LDA predicts that K4AuBr2Cl in P2/m (on the lattice of Rb4AuBr2Cl) has a calculated minimum vertical band gap of 3.221 eV.

HSE06 gives Ga2Al3P2Bi3 in R3m (on the lattice of Ga2Al3P2Sb3) a calculated minimum vertical band gap of 0.272 eV.